DFT results

When the (101) surface of Ce2Ta2C3 [C2/m] is calculated with DFT-r2SCAN, the specific surface energy is 1.7 J/m^2.
When the (010) surface of orthorhombic YF3 [Pnma] is calculated with DFT-r2SCAN, the specific surface energy is 0.7 J/m^2.
We ran DFT-r2SCAN on the (110) LiO32Sr23Zr4 surface [Cm, No. 8] and found that its specific surface energy is 0.6 J/m^2.
We ran DFT-r2SCAN on the (010) HoPt surface [Cmcm, No. 63] and found that its specific surface energy is 1.2 J/m^2.
We ran r2SCAN+rVV10 on the (40-1) surface of Sb7Te [C2/m] and found that its specific surface energy is 0.4 J/m^2.
We ran DFT-r2SCAN on the (001) surface plane of barite (barium sulfate) and found that its specific surface energy is 0.4 J/m^2.
When the (010) alpha-sodium hydroxide surface [Cmcm, No. 63] is calculated with r2SCAN+rVV10, the specific surface energy is 0.2 J/m^2.
We ran DFT-r2SCAN on the (221) Fe4LuP2 surface [P42/mnm, No. 136] and found that its specific surface energy is 1.7 J/m^2.
When the (110) OsRu2W surface [Cmcm, No. 63] is calculated with DFT-r2SCAN, the specific surface energy is 3.0 J/m^2.
When the (113) Cu4La4O4S3Se surface [P4mm, No. 99] is calculated with DFT-r2SCAN, the specific surface energy is 0.8 J/m^2.
When the (116) BeNi4Ta surface [I4/mmm, No. 139] (treated as non-magnetic) is calculated with DFT-r2SCAN, the specific surface energy is 2.5 J/m^2.
When the (40-1) surface of YAuTe2 [Cm] is calculated with r2SCAN+rVV10 (remark: may be polar), the specific surface energy is 0.6 J/m^2.
When the (110) Cd2O4S2 surface [I-42d, No. 122] is calculated with DFT-r2SCAN, the specific surface energy is 0.3 J/m^2.
We ran r2SCAN+rVV10 on the (0001) HN2Re surface [R3m, No. 160] (remark: perhaps lowered by a distortion) and found that its specific surface energy is 1.2 J/m^2.
We ran DFT-r2SCAN on the (100) surface of Lu2Ge2O7 [Pnma] and found that its specific surface energy is 1.0 J/m^2.
When the (001) GeOs5Ti4 surface [C2/m, No. 12] is calculated with DFT-r2SCAN, the specific surface energy is 3.1 J/m^2.
We ran r2SCAN+rVV10 on the (0001) Ca2O5Sc2 surface [R-3m, No. 166] and found that its specific surface energy is 0.3 J/m^2.
We ran DFT-r2SCAN on the (100) O5SbTa surface [P21/c, No. 14] and found that its specific surface energy is 1.1 J/m^2.
When the (100) surface of Cu3VSe4 [P-43m] is calculated with DFT-r2SCAN, the specific surface energy is 0.5 J/m^2.
When the (011) surface of Tl2CuVSe4 [Fddd] is calculated with r2SCAN+rVV10, the specific surface energy is 0.3 J/m^2.
We ran DFT-r2SCAN on the (10-12) Ge3Nd2Pr3 surface [P63/mcm, No. 193] and found that its specific surface energy is 0.9 J/m^2.
When the (012) surface of MnSi [Pnma] is calculated with DFT-r2SCAN, the specific surface energy is 1.6 J/m^2.
We ran r2SCAN+U on the (22-1) Cu3Ge2Nb2O12 surface [C2/m, No. 12] (remark: may be polar) and found that its specific surface energy is 1.3 J/m^2.
We ran DFT-r2SCAN on the (401) In4Pt2Sc5 surface [Pbam, No. 55] and found that its specific surface energy is 1.3 J/m^2.